{"compound": "CuZn2InSe4", "space_group": "I-42m", "method": "DFT-r2SCAN", "remark": "signs depend on the cell's orientation", "piezoelectric modulus e14 [C m⁻²]": 0.04, "piezoelectric modulus e36 [C m⁻²]": 0.09}
{"compound": "Sr2MgZn7", "space_group": "P-4m2", "method": "DFT-r2SCAN", "superconducting energy gap [meV]": 0.21, "superconducting gap spread [%]": 26, "London penetration depth λL [nm]": 43, "coherence length [nm]": 450, "phonon-enhanced Sommerfeld coefficient [mJ/(K² mol of formula units)]": 19, "spin-summed Fermi-level DOS [per eV per atom]": 0.50}
{"compound": "monoclinic Bi2O3", "system": "temperature: 300 K", "method": "DFT-r2SCAN", "cubic force at classical thermal amplitudes (% of harmonic)": 17, "percentage share of four-phonon interactions in the scattering of heat-conducting phonons": 11, "coherence contribution to lattice thermal conductivity in percent": 21}
{"compound": "KNaSmTaO5", "space_group": "P4/nmm", "method": "DFT-r2SCAN", "F_vib(50 K) [meV per atom]": 57, "F_vib(100 K) [meV per atom]": 55, "F_vib(200 K) [meV per atom]": 42, "F_vib(298 K) [meV per atom]": 21, "F_vib(600 K) [meV per atom]": -81, "F_vib(1000 K) [meV per atom]": -272}